1. SiH2(NHtBu)2 adsorbed on Si0.5Ge0.5(100), with OH on each dimer's Si and H on its Ge, on alternate sides of the row, coverage 0.41 per nm², intact: r2SCAN+rVV10 (remark: one random arrangement of the alloy) O-H(surf)···N hydrogen bond length (shortest, H···N) 1.79 Å, largest-magnitude change in C-N bond length on adsorption (signed) 0.038 Å, largest-magnitude change in Si-N bond length on adsorption (signed) 0.034 Å, largest-magnitude change in N-H bond length on adsorption (signed) 0.011 Å
2. Ta(NMe2)5 adsorbed on hydroxylated β-Ga2O3(010), with 5.8 terminal OH and 5.8 bridging OH per nm², coverage 0.73 per nm², intact: r2SCAN+rVV10 O-H(surf)···N hydrogen bond length (shortest, H···N) 1.79 Å, largest-magnitude change in Ta-N bond length on adsorption (signed) 0.081 Å, largest-magnitude change in C-N bond length on adsorption (signed) 0.014 Å
3. EtSH adsorbed on hydroxylated α-Al2O3(0001), with 5.1 terminal OH and 5.1 bridging OH per nm², coverage 0.73 per nm², intact: r2SCAN+rVV10 length of the shortest S-H···O H-bond, measured from the adsorbate H atom to the acceptor 1.94 Å, largest-magnitude change in S-H bond length on adsorption (signed) 0.017 Å
4. SiH(NMe2)3 adsorbed on hydroxylated bixbyite In2O3(111), with 3.4 bridging OH per nm², coverage 0.56 per nm², intact: r2SCAN+rVV10 (remark: at best metastable, as a reacted form is lower in r2SCAN+rVV10) O-H(surf)···N hydrogen bond length (shortest, H···N) 1.93 Å, largest-magnitude change in Si-N bond length on adsorption (signed) 0.022 Å, largest-magnitude change in C-N bond length on adsorption (signed) 0.020 Å, largest-magnitude change in Si-H bond length on adsorption (signed) 0.010 Å